Calculated properties

| Formula | Functional | Remark | Result |
|---|---|---|---|
| pseudomorphic Zn on Al(110) | RPBE | the same calculation in r2SCAN+rVV10 missed its lab check on wetting | energy per atom to add ML 1, referenced to strain-free bulk metal (negative if wetting) -0.18 eV; incremental formation energy per atom of layer 2 vs. unstrained bulk metal 0.05 eV; excess surface energy of the monolayer-covered substrate over the bare substrate, bulk-metal reference -0.25 J m⁻²; E_b per atom at 1 ML vs. free atoms (positive = bound) 0.93 eV; E_buried − E_overlayer per film atom, for the first monolayer under the top substrate layer 0.22 eV |
| pseudomorphic V/Os(0001) | RPBE | the same calculation in r2SCAN+rVV10 missed its lab check on wetting | energy per atom to add ML 1, referenced to strain-free bulk metal (negative if wetting) -0.05 eV; incremental formation energy per atom of layer 2 vs. unstrained bulk metal -0.11 eV; incremental formation energy per atom of layer 3 vs. unstrained bulk metal 0.09 eV; excess surface energy of the monolayer-covered substrate over the bare substrate, bulk-metal reference -0.11 J m⁻²; E_b per atom at 1 ML vs. free atoms (positive = bound) 4.88 eV; E_buried − E_overlayer per film atom, for the first monolayer under the top substrate layer -0.43 eV |
| epitaxial Ti film lattice-matched in plane to the bare TiC(100) substrate | DFT (PBEsol) | the same calculation in r2SCAN+rVV10 missed its lab check on wetting | energy per atom to add ML 1, referenced to strain-free bulk metal (negative if wetting) 0.14 eV; incremental formation energy per atom of layer 2 vs. unstrained bulk metal -0.34 eV; incremental formation energy per atom of layer 3 vs. unstrained bulk metal 0.16 eV; excess surface energy of the monolayer-covered substrate over the bare substrate, bulk-metal reference 0.24 J m⁻²; E_b per atom at 1 ML vs. free atoms (positive = bound) 5.68 eV |
| pseudomorphic Rh/Ni(111) | rev-vdW-DF2 | the same calculation in r2SCAN+rVV10 missed its lab check on wetting; the program warned about an electronic state | energy per atom to add ML 1, referenced to strain-free bulk metal (negative if wetting) 0.40 eV; incremental formation energy per atom of layer 2 vs. unstrained bulk metal 0.53 eV; excess surface energy of the monolayer-covered substrate over the bare substrate, bulk-metal reference 1.20 J m⁻²; E_b per atom at 1 ML vs. free atoms (positive = bound) 5.71 eV; E_buried − E_overlayer per film atom, for the first monolayer under the top substrate layer 0.13 eV |